First-principles data

HgI2O6 in No. 4 / r2SCAN+rVV10 / hole effective mass along the b axis 1.4 m₀ / m* of holes at 3° from the a-axis 2.2 m₀ / hole effective mass at 3° from the normal to the ab plane 8.5 m₀
EuNbO3 in No. 74 / DFT (r2SCAN) / magnetization 1.23 T / DOS spin polarization at EF 7 %
C2SbV4Zn in No. 187 / DFT (r2SCAN) / plasma energy ħω_p 2.18 eV / RMS Fermi velocity 2.24 ×10⁵ m/s / ρλ 25.7 ×10⁻¹⁶ Ω m² / minimum plasma energy ħω_p 1.67 eV / max. plasma freq. 2.40 eV / resistivity × MFP along the best axis 21.8 ×10⁻¹⁶ Ω m²
Ga3GePd4Y2 in No. 115 / DFT (r2SCAN) / Vzz(Y) 3.85 ×10²¹ V/m² / asymmetry parameter of the electric field gradient at Y 0.45 / Vzz(Ge) -5.50 ×10²¹ V/m² / asymmetry parameter of the electric field gradient at Ge 0.00 / modulus of the germanium nuclear quadrupole coupling e²Qq/h 26.1 MHz / highest Ge NQR frequency 4.35 MHz
Sr5Ga5Bi in P-6m2 / DFT (r2SCAN) / mean Bader effective charge QB of Sr 1.26 e / mean Bader effective charge QB of Ga -0.84 e / mean Bader effective charge QB of Bi -2.08 e
Mg8YZn4 in No. 139 / DFT (r2SCAN) / R(450 nm) 77 % / R(550 nm) 77 % / R(633 nm) 77 % / R(650 nm) 76 %
C16H20N8O8Zn in P-1 / r2SCAN+rVV10 / first-order pressure coefficient of the electronic gap -91.2 meV/GPa / calculated bandgap volume deformation potential αV 1.42 eV / modulus of hydrostatic compression 15.6 GPa
Co2Mg2PdSc5 in No. 127 / DFT (r2SCAN) / Vzz(Mg) -0.67 ×10²¹ V/m² / asymmetry parameter of the electric field gradient at Mg 0.13 / modulus of the magnesium nuclear quadrupole coupling e²Qq/h 3.24 MHz / highest Mg NQR frequency 0.969 MHz / Vzz(Co) 5.52 ×10²¹ V/m² / asymmetry parameter of the electric field gradient at Co 0.68